Relaxed structures from a DFT study of the reaction CH2CHCH2* → CH2CHCH* + H* on Ni-terminated δ-Ni2Si(100) (axes b < a < c) precovered with 5.7 SiCl per nm²

They can include metastable forms and reference structures, such as a clean host or a free molecule. Learned potentials proposed many of the starting structures, and made any amorphous part.

A slab (Cl6Ni48Si30), relaxed in rev-vdW-DF2 with the first 32 atoms held:
84
Lattice="10.2355 0 0 -0.551 10.2207 0 0 0 22.5" pbc="T T F"
Ni 0.311 1.679 6
Ni 7.85 4.234 6
Ni 5.154 6.789 6
Ni 2.457 9.344 6
Ni 4.737 0.949 6.646
Ni 2.041 3.504 6.646
Ni 9.58 6.059 6.646
Ni 6.883 8.614 6.646
Si 9.008 0.055 6.872
Si 6.311 2.61 6.872
Si 3.615 5.165 6.872
Si 0.918 7.72 6.872
Si 2.542 1.332 7.232
Si -0.155 3.887 7.232
Si 7.384 6.443 7.232
Si 4.687 8.998 7.232
Ni 8.507 2.226 7.459
Ni 5.81 4.782 7.459
Ni 3.114 7.337 7.459
Ni 0.417 9.892 7.459
Ni 6.777 0.401 8.104
Ni 4.081 2.956 8.104
Ni 1.384 5.511 8.104
Ni 8.923 8.067 8.104
Ni 0.762 2.154 8.508
Ni 8.3 4.709 8.508
Ni 5.604 7.264 8.508
Ni 2.907 9.819 8.508
Ni 9.268 0.329 9.154
Ni 6.571 2.884 9.154
Ni 3.874 5.439 9.154
Ni 1.178 7.994 9.154
Si 4.991 1.221 9.344
Si 2.305 3.77 9.336
Si 9.836 6.315 9.313
Si 7.12 8.885 9.345
Si 8.774 2.498 9.715
Si 3.366 7.612 9.748
Si 0.674 10.168 9.698
Si 6.056 5.021 9.801
Ni 7.626 6.698 9.932
Ni 2.783 1.586 9.958
Ni 0.094 4.149 9.961
Ni 4.938 9.256 9.985
Ni 4.504 3.399 10.53
Ni 7.198 0.966 10.557
Ni 1.894 5.947 10.552
Ni 9.361 8.545 10.558
Ni 0.321 1.643 11.041
Ni 7.901 4.12 11.117
Ni 5.099 6.803 11.076
Ni 2.405 9.389 11.053
Ni 4.729 0.92 11.582
Ni 2.029 3.476 11.574
Ni 9.554 6.024 11.58
Ni 6.839 8.529 11.634
Si 0.911 7.735 11.749
Si 8.951 0.014 11.761
Ni 5.786 4.728 12.233
Si 3.576 5.089 12.212
Si 7.342 6.342 12.21
Si 2.561 1.295 12.281
Si 6.284 2.543 12.269
Si -0.145 3.826 12.269
Si 4.593 8.973 12.311
Ni 3.044 7.318 12.45
Ni 8.582 2.142 12.602
Ni 0.35 9.951 12.663
Ni 6.737 0.343 12.925
Ni 4.068 2.916 12.902
Ni 1.363 5.464 12.956
Ni 8.879 7.983 13.031
Si 0.041 1.317 13.991
Si 9.822 6.21 14.041
Si 7.156 8.887 14.115
Si 2.025 7.093 14.456
Si 8.056 1.008 14.633
Si 0.259 8.69 14.551
Cl 1.172 2.45 15.326
Cl 8.841 5.266 15.59
Cl 6.142 7.846 15.586
Cl 7.322 1.928 16.324
Cl 2.818 6.524 16.281
Cl -0.193 9.158 16.53
